First-principles data

formula	system	functional	remark	result
the reaction cyclo[CH2CH2CH2CH2CH2CH2CH2CH]* → cyclo[CH2CH2CH2CH2CH2CH2CHCH]* + H* on Cu(111)	-	rev-vdW-DF2	-	transition-state C–H bond length for the bond being broken 1.44 Å; magnitude of the imaginary vibrational wavenumber at the saddle point, slab kept rigid 910 cm^-1; transition-state net Bader charge of the adsorbate -0.14 e; ZPE correction to the forward barrier -0.14 eV
interstitial F at the Σ7 (321)[-111] symmetric tilt grain boundary in CsCl-type RuAl	number of solute atoms per unit GB area = 1.0 nm⁻²	DFT-r2SCAN	-	shortest F–Al interatomic distance 1.90 Å; shortest F–Ru interatomic distance 2.20 Å; Bader charge on the fluorine solute -0.95 e; increase in normal expansion over the pure, solute-free grain boundary 0.09 Å
lone Au adatom on a single pseudomorphic Au layer supported on W(110)	-	RPBE	not checked against measurements; the added element's arrangement is assumed	adatom migration barrier for hopping in the most favorable direction 0.211 eV; exchange diffusion barrier with a surface atom 0.467 eV
(0001) surface of β-Si₃N₄ with 6.0 OH and 6.0 NH groups per square nanometre	tricarbonyl(2,3-dimethylbutadiene)ruthenium adsorbed, in-plane cell area 1.50 nm²	transition-state theory on ωB97M-V//r2SCAN+rVV10	not checked against measurements; the slab has a lower form	Arrhenius E_a for molecular desorption at 250 °C 0.60 eV; lg(k_des/s⁻¹), molecular desorption, T = 150 °C 11.1; lg(k_des/s⁻¹), molecular desorption, T = 250 °C 12.5
gas-phase reaction ZrF₄ + CH₃OH → Zr(CH₃O)F₃ + HF	-	PW6B95-D3(BJ)//ωB97X-D3(BJ)	the same calculation in ωB97M-V missed its lab check on transition metals' reaction enthalpies	molar reaction enthalpy Δ_rH at T = 298 K 26.1 kJ/mol
AlH(CH3) adsorbed on Al/Ni-terminated NiAl(110) precovered with 8.5 CO per nm²	0.94 nm² cell	RPBE//rev-vdW-DF2	the same calculation in rev-vdW-DF2 missed its lab check on clean surfaces; the layer rearranges into a higher form than its reference, and a lower one may exist	formation energy referenced to solid aluminum and CH₄ gas 1.18 eV
methylated amorphous SiO₂ with 2.8 × 10¹⁴ Si-CH₃/cm² and 1.4 × 10¹⁴ OH/cm² (SiOCH model)	reaction O-H* + SiMe3Cl → O-SiMe3* + HCl (SiMe3Cl = chlorotrimethylsilane), A = 1.45 nm², P = 10 Pa	transition-state theory on rev-vdW-DF2//r2SCAN+rVV10	this method missed its lab check on sticking probabilities; one patch of a glass that a learned potential made; the slab may have a lower form	log10 of net reaction events per site per second at 150 °C, disregarding competing reactions -10.1; log10 of net reaction events per site per second at 250 °C, disregarding competing reactions -8.2; log10 of net reaction events per site per second at 350 °C, disregarding competing reactions -7.0; log10 of net reaction events per site per second at 450 °C, disregarding competing reactions -6.1
substitutional Si_Hf defect at the (110) 180° domain wall of Pca2_1 Hf₀.₅Zr₀.₅O₂	with the tetragonal pattern reversed and the polar layers in register, cations ordered in planes that alternate along c, charge 0, defect at (0, 0, 0) of the non-polar parent's cell, one defect per 74 Å² of wall, wall moving with oxygen crossing the cation plane	HSE06 on r2SCAN+rVV10 geometries	not checked against measurements; depends on the cell's width	E_a for domain-wall motion past the defect (overall, easy direction) 0.926 eV; largest overall uphill energy for the domain wall to get past the defect, harder of the two directions 1.164 eV; activation energy for motion of an equal area of pristine domain wall 0.283 eV